Computed values

Compound  Symmetry  Functional  Remark  Heat of formation [eV/atom]
In2Ga2N3Sb  Amm2  DFT-HSE06  -  0.20
Hg4MgSe4Te  Imm2  DFT-r2SCAN  -  -0.44
Bi2P2Te4I3Br  Cm  rVV10  -  -0.33
RbSeO₄  P1̄, No. 2  PBEsol+D3  doubtful: it includes the strain energy of another functional's geometry  -1.05
V₂RhGa  P4/mmm, No. 123  PBEsol+SOC  doubtful: it includes the strain energy of another functional's geometry  -0.35
Mo₂GeSi₃  Amm2, No. 38  PET-MAD-S 1.6 (machine-learned potential)  -  -0.35
SrGa₃  R3̄m, No. 166  PET-OMat-S (machine-learned potential)  -  -0.33
Zr₆Al₂P  P6̄2m, No. 189  r²SCAN+D3(BJ)  -  -0.69